- Pnma YF3(010)/P42/ncm AuBr(001) heterojunction: r2SCAN+rVV10 with HSE06 band edges valence offset (film less substrate) -4.96 eV, conduction offset (film less substrate) 2.85 eV
- Fd-3m Si(110)/P42/mnm Bi2MgO6(110) heterojunction: r2SCAN+rVV10 with HSE06 band edges valence offset (film less substrate) 1.36 eV, conduction offset (film less substrate) 1.40 eV
- P-3m1 CaMg2Bi2(0001)/I-42m Ag2BaGeS4(110) heterojunction: r2SCAN+rVV10 with HSE06 band edges valence offset (film less substrate) 1.48 eV, conduction offset (film less substrate) 0.424 eV
- P42/mnm MgSb2O6(001)/I4/mmm CsAuCl3(001) heterojunction: r2SCAN+rVV10 with HSE06 band edges valence offset (film less substrate) -2.57 eV, conduction offset (film less substrate) -0.135 eV
- Fm-3m CsH(100) on P63/mmc BN(0001): r2SCAN+rVV10 with HSE06 band edges valence offset (film less substrate) 3.02 eV, conduction offset (film less substrate) 0.728 eV
- F-43m GaP(110)/Pm-3m LaAlO3(110) heterojunction, fit 2: r2SCAN+rVV10 with HSE06 band edges valence offset (film less substrate) 3.20 eV, conduction offset (film less substrate) 0.544 eV
- Fm-3m ThO2(111)/I4/mmm Ba2ZnN2(101) heterojunction: r2SCAN+rVV10 with HSE06 band edges valence offset (film less substrate) -4.34 eV, conduction offset (film less substrate) 0.506 eV
- P-3m1 La2O2S(01-11)/P21/c La2SiO5(10-1) heterojunction: r2SCAN+rVV10 with HSE06 band edges valence offset (film less substrate) 1.04 eV, conduction offset (film less substrate) -1.12 eV